Q: What does WC give for YTaAl (P4/nmm)?
A: The density of states within about 0.2 eV of the Fermi level is 0.793 states/eV per atom.

Task: estimate the HSE06 hybrid DFT result for SrCu2Ga3 (P6/mmm) (on the lattice of SrPd2Ga3).
Answer: density of states within about 0.2 eV of the Fermi level 0.287 states/eV per atom